Formula & Symmetry & System & observed & Functional & Calculated smallest direct gap [eV] \\
\hline
rutile TiO2 & P42/mnm & +3% uniaxial strain along [001], other dimensions held & unstrained TiO2 (rutile, P42/mnm): smallest direct gap = 3.2 eV & DFT-r2SCAN & 2.286 \\
Pb8S3Se5 & Pm & +1.6% isotropic strain within the (001) plane & - & mBJ & 1.077 \\
double perovskite Ba2YBiO6 & Fm-3m & cell parameters taken from Ba2YNbO6 & - & HSE06@PBE & 4.197 \\
1T-HfS2 & - & -3% isotropic strain within the (0001) plane & - & DFT-r2SCAN & 1.704 \\
ScInN2 & P3m1 & - & - & HSEsol & 2.298 \\
Ruddlesden-Popper Sr2ZrO4 & I4/mmm & - & - & GW (G₀W₀@PBE) & 5.115 \\
La4Y2O9 & R3 & +1% isotropic strain within the (0001) plane & - & DFT-r2SCAN & 4.437 \\
zinc-blende GaP & F-43m & (110)-plane biaxial strain: +2%, cell clamped out of plane & unstrained GaP (F-43m): smallest direct gap = 2.76 eV (E0 transition) & GW (G₀W₀@PBE) & 2.317 \\
Na3PaF8 & I4/mmm & -1.2% uniaxial strain along [001] & - & r2SCANh & 6.102 \\
MgScTe2I & I-4m2 & - & - & GW (G₀W₀@PBE) & 2.014 \\
TiSiC2 & R3m & on the lattice of NbSiC2 & - & DFT-PBE & 1.297 \\
MgCd3S2Se2 & Amm2 & -2.4% isotropic strain within the (010) plane & - & revPBE+D3(BJ) & 1.268 \\